Computed values

## m-HfO$_{2}$, interstitial Mo atom, spin state with total moment 1 μB for defect charge +3 and 2 μB for defect charge +2, metastable form of the defect at charge +2
HISS results
remark: a lower electronic state was found; such values missed their lab check
E$_{em}$^vert (e⁻ capture, initial q = +3): 1.38 eV
vertical photoionisation energy for electron release from charge state +2: 4.41 eV